Computed values

Q: What does HSE06 give for Ta_Si in β-Si3N4 (remark: spin-orbit coupling matters here, and is left out; less sure for a partly filled d or f shell; a charge may not be stable; the carriers may be the host's own; the host's gap may be too narrow; this method missed its lab check)?
A: The (−3/−4) thermodynamic transition level above the valence band edge is 5.62 eV and the (−3/−4) thermodynamic transition level below the conduction band edge is 0.15 eV.

Task: estimate the HSE06 result for I on As's site in Ga7AlAs8 (space group F-43m) (an ordered alloy, on the 16e site with 1 Al + 3 Ga neighbours at a mean 2.45 Å) (remark: spin-orbit coupling matters here, and is left out).
Answer: (+2/0) thermodynamic transition level above the valence band edge 1.42 eV and (+2/0) thermodynamic transition level below the conduction band edge 0.06 eV

Q: What does DD-r²SCAN give for N on C's site next to interstitial N in 4H-SiC (space group P63mc) (on the quasi-cubic site of C, net spin 0 μB at charge +2 and 1 μB at charge +1) (remark: the pair isn't bound at some charges)?
A: The (+2/+1) thermodynamic transition level above the valence band edge is 0.48 eV and the (+2/+1) thermodynamic transition level below the conduction band edge is 3.02 eV.

Task: estimate the HISS result for a vacancy of B in BN (space group F-43m) (net spin 2 μB at charge -1 and 1 μB at charge -2) (remark: this method missed its lab check).
Answer: (−1/−2) thermodynamic transition level above the valence band edge 3.22 eV and (−1/−2) thermodynamic transition level below the conduction band edge 3.43 eV

Q: What does DD-r²SCAN give for Sn on In's site next to Zn on Ga's site in InGaZnO4 (space group P2/m) (with its cations ordered, on the In site with 6 O neighbours at a mean 2.19 Å, net spin 1 μB at charge +1 and 0 μB at charge 0)?
A: The (+1/0) thermodynamic transition level above the valence band edge is 1.02 eV and the (+1/0) thermodynamic transition level below the conduction band edge is 3.07 eV.

Q: What does HSE06 + a hydrogenic model with r²SCAN's band mass give for C_As in ordered In0.25Al0.75As (space group P-43m, No. 215) (ordered alloy) (remark: not checked against measurements)?
A: The (0/−1) thermodynamic transition level above the valence band edge is 0.09 eV and the (0/−1) thermodynamic transition level below the conduction band edge is 2.07 eV.

Task: estimate the HISS result for Bi on Si's site next to Te on Si's site in diamond cubic Si (space group Fd-3m) (net spin 0 μB at charge +3 and 1 μB at charge +2) (remark: one charge is never the lowest (negative U); the pair isn't bound at some charges; this method missed its lab check).
Answer: (+3/+2) thermodynamic transition level above the valence band edge 0.31 eV and (+3/+2) thermodynamic transition level below the conduction band edge 1.11 eV

Q: What does DD-r²SCAN give for Al-site vanadium in α-Al2O3 (ground-state structure at each charge state q) (remark: not checked against measurements)?
A: The (+1/0) thermodynamic transition level above the valence band edge is 3.31 eV, the pressure coefficient of the (+1/0) charge transition level with respect to the valence band edge is 9 meV/GPa and the ∂(E_CBM − ε(+1/0))/∂P is 41 meV/GPa.

Task: estimate the r²SCAN+rVV10 result for Fe on Mo's site beside O on S's site in free-standing monolayer 2H-MoS2 (remark: such values missed their lab check).
Answer: (−1/−2) thermodynamic transition level above the valence band edge 2.21 eV, (−1/−2) thermodynamic transition level below the conduction band edge -0.44 eV and vacuum-referenced (-1/-2) charge transition level -3.95 eV

Q: What does DD-RSH-CAM give for Li_Zr in Pb2ZrTiO6 (space group R3m, No. 160) (remark: a lower state may be missing; a charge may not be stable)?
A: The (+3/+2) thermodynamic transition level above the valence band edge is 0.43 eV, the (+3/+2) thermodynamic transition level below the conduction band edge is 3.99 eV, the (+2/+1) thermodynamic transition level above the valence band edge is 0.47 eV and the (+2/+1) thermodynamic transition level below the conduction band edge is 3.95 eV.

Q: What does HSE06 give for S_O in ordered Hf0.5Zr0.5O2 (space group Pc, No. 7) (O position, neighbour shell 2 Hf + 2 Zr averaging 2.19 Å, spin moment 1 μB at q = +5, 0 μB at q = +4, metastable at q = +4) (remark: it has rearranged away from the named sites; one charge is never the lowest (negative U); an unsure charge correction; a lower structure may be missing)?
A: The (+5/+4) thermodynamic transition level above the valence band edge is 1.05 eV and the (+5/+4) thermodynamic transition level below the conduction band edge is 4.57 eV.

Task: estimate the HISS result for Nb_Ga in ZB GaAs (total magnetic moment 1 μB for q = +1 and 2 μB for q = 0) (remark: this method missed its lab check).
Answer: (+1/0) thermodynamic transition level above the valence band edge 0.26 eV and (+1/0) thermodynamic transition level below the conduction band edge 1.46 eV

Q: What does r2SCAN give for V_O in cubic Sc2O3 (space group Ia-3, No. 206) (total magnetic moment 0 μB for q = 0 and 1 μB for q = -1) (remark: one charge would lose its carrier to a band; this method missed its lab check)?
A: The (0/−1) thermodynamic transition level above the valence band edge is 4.54 eV and the (0/−1) thermodynamic transition level below the conduction band edge is -0.10 eV.

Q: What does DD-RSH-CAM give for Be_Mg in sellaite (MgF2) (remark: the host's gap may be too wide)?
A: The (+1/0) thermodynamic transition level above the valence band edge is 3.93 eV and the (+1/0) thermodynamic transition level below the conduction band edge is 10.29 eV.

Task: estimate the DD-RSH-CAM result for Ir_Ti in cubic perovskite SrTiO3 (remark: not converged with the cell's size; spin-orbit coupling matters here, and is left out; less sure for a partly filled d or f shell).
Answer: (+3/+2) thermodynamic transition level above the valence band edge 0.79 eV and (+3/+2) thermodynamic transition level below the conduction band edge 3.48 eV

Task: estimate the HSE06 result for a Zr_Si-N_O pair in alpha-quartz SiO2 (ground-state structure at each charge state q) (remark: the pair may not be bound; not checked against measurements).
Answer: (+1/0) thermodynamic transition level above the valence band edge 1.71 eV

Q: What does PBEsol on r²SCAN geometries give for an added Zn atom in a-ZrSiO4 (mean of per-cell minimum-energy sites) (remark: not checked against measurements; a learned potential made the glass)?
A: The (+2/0) thermodynamic transition level above the valence band edge is 2.92 eV.

Task: estimate the DD-r²SCAN result for Ge on Al's site next to Zn on Al's site in wurtzite AlN (space group P63mc) (in its lowest form at each charge) (remark: not checked against measurements).
Answer: (+1/0) thermodynamic transition level above the valence band edge 0.91 eV, pressure coefficient of the (+1/0) charge transition level with respect to the valence band edge -4 meV/GPa and ∂(E_CBM − ε(+1/0))/∂P 47 meV/GPa

Q: What does DD-RSH-CAM give for K_Mo in 2H-MoSe2?
A: The (0/−1) thermodynamic transition level above the valence band edge is 0.33 eV, the (0/−1) thermodynamic transition level below the conduction band edge is 1.05 eV, the (−1/−2) thermodynamic transition level above the valence band edge is 0.75 eV and the (−1/−2) thermodynamic transition level below the conduction band edge is 0.63 eV.

Task: estimate the PBEsol on r²SCAN geometries result for an added Mo atom in a-Ta3N5 (mean of per-cell minimum-energy sites) (remark: not checked against measurements; a learned potential made the glass).
Answer: (+6/+4) thermodynamic transition level above the valence band edge 0.88 eV and (+4/+2) thermodynamic transition level above the valence band edge 1.06 eV

Q: What does HSE06 give for a V_Si-V_O pair in sinoite (Si2N2O) (ground-state structure at each charge state q) (remark: the spin is unsure; not checked against measurements)?
A: The (0/−1) thermodynamic transition level above the valence band edge is 2.29 eV, the pressure coefficient of the (0/-1) charge transition level with respect to the valence band edge is 23 meV/GPa and the ∂(E_CBM − ε(0/-1))/∂P is 35 meV/GPa.

Q: What does DD-r²SCAN give for Nb_Zr in baddeleyite (ZrO2) (total magnetic moment 0 μB for q = +1 and 1 μB for q = 0)?
A: The (+1/0) thermodynamic transition level above the valence band edge is 4.13 eV and the (+1/0) thermodynamic transition level below the conduction band edge is 1.88 eV.

Q: What does r²SCAN with HSE06 band edges give for Pt_Zn in zinc-blende ZnSe (remark: spin-orbit coupling matters here, and is left out; less sure for a partly filled d or f shell; a charge may not be stable; the host's gap may be too narrow)?
A: The (−1/−2) thermodynamic transition level above the valence band edge is 2.18 eV and the (−1/−2) thermodynamic transition level below the conduction band edge is 0.24 eV.

Q: What does HSE06 give for a V_O-Ca_Ga pair in β-Ga2O3 (space group C2/m, No. 12) (O site: 3-fold Ga coordination, mean distance 1.91 Å, Ga site: 6-fold O coordination, mean distance 2.00 Å, net moment 0 μB (q = +1) and 1 μB (q = 0)) (remark: one charge is never the lowest (negative U))?
A: The (+1/0) thermodynamic transition level above the valence band edge is 3.49 eV and the (+1/0) thermodynamic transition level below the conduction band edge is 0.71 eV.

Q: What does r²SCAN with HSE06 band edges give for Sb_Se in ordered Mg0.25Zn0.75Se (space group P-43m, No. 215) (ordered alloy) (remark: a charge may not be stable; the host's gap may be too narrow; this method missed its lab check)?
A: The (+3/+1) thermodynamic transition level above the valence band edge is 0.23 eV and the (+3/+1) thermodynamic transition level below the conduction band edge is 2.41 eV.

Task: estimate the DD-r²SCAN result for a P_Si-N_O pair in zircon-type HfSiO4 (ground-state structure at each charge state q) (remark: not checked against measurements).
Answer: (0/−2) thermodynamic transition level above the valence band edge 7.17 eV, pressure coefficient of the (0/-2) charge transition level with respect to the valence band edge 27 meV/GPa and ∂(E_CBM − ε(0/-2))/∂P -3 meV/GPa

Q: What does DD-r²SCAN give for Ta_Ga in CuAu-type In0.5Ga0.5As (total magnetic moment 0 μB for q = +2 and 1 μB for q = +1)?
A: The (+2/+1) thermodynamic transition level above the valence band edge is 0.13 eV and the (+2/+1) thermodynamic transition level below the conduction band edge is 0.52 eV.

Task: estimate the HISS result for Zn on Y's site in cubic Y2O3 (space group Ia-3) (on the Y site with 6 O neighbours at a mean 2.28 Å, net spin 3 μB at charge +2 and 2 μB at charge +1, in a metastable form at charge +2) (remark: the same atoms are lower as another defect; the host itself traps this carrier about as well; this method missed its lab check).
Answer: (+2/+1) thermodynamic transition level above the valence band edge 0.46 eV and (+2/+1) thermodynamic transition level below the conduction band edge 5.96 eV

Task: estimate the DD-r²SCAN result for a V_N-Zn_Ga pair in α-GaN (ground-state structure at each charge state q) (remark: its two charges lie on unlike sites or axes; not checked against measurements).
Answer: (+2/0) thermodynamic transition level above the valence band edge 1.07 eV, pressure coefficient of the (+2/0) charge transition level with respect to the valence band edge -37 meV/GPa and ∂(E_CBM − ε(+2/0))/∂P 74 meV/GPa

Task: estimate the r²SCAN with HSE06 band edges result for Pd_Ge in α-quartz GeO2 (remark: less sure for a partly filled d or f shell; a charge may not be stable; an unsure finite-size correction; the host's gap may be too narrow).
Answer: (−2/−4) thermodynamic transition level above the valence band edge 5.46 eV and (−2/−4) thermodynamic transition level below the conduction band edge 0.02 eV

Q: What does G0W0@r²SCAN + r²SCAN+rVV10 relaxation energies give for Pd_Zn in ZnTe (space group F-43m, No. 216) (remark: spin-orbit coupling matters here, and is left out; less sure for a partly filled d or f shell; not converged with the cell's size; not checked against measurements)?
A: The (−1/−2) thermodynamic transition level above the valence band edge is 1.81 eV.

Task: estimate the r²SCAN+rVV10+SOC result for CO_S in free-standing monolayer 1T-HfS2 (remark: the same atoms are lower as another defect; one charge is never the lowest in HSE06 (negative U); such values missed their lab check).
Answer: (+1/0) thermodynamic transition level above the valence band edge 0.48 eV, (+1/0) thermodynamic transition level below the conduction band edge 1.08 eV and vacuum-referenced (+1/0) charge transition level -6.16 eV